First-principles data

clean Co(0001) surface, Cl atom (bonded to 3 Co of the surface; one of 2 alike) of reacted SiCl4 (split into Cl2Si (on Co) and 2 × Cl (on Co)), surface concentration Γ = 1.19 nm⁻² by r2SCAN+rVV10 (remark: other products may be lower) => distance from Cl to the nearest surface Co atom 2.31 Å, distance from Cl to the farthest surface Co atom bonded to it 2.34 Å, vertical position with respect to the top non-H surface atom prior to adsorption 1.9 Å